DFT results

- monoclinic NbTaBaO6 (Cm): r2SCAN+D3(BJ) (remark: doubtful: it includes the strain energy of another functional's geometry) mixing enthalpy with respect to C2/m BaTa2O6 and C2/m BaNb2O6 -0.182 meV/atom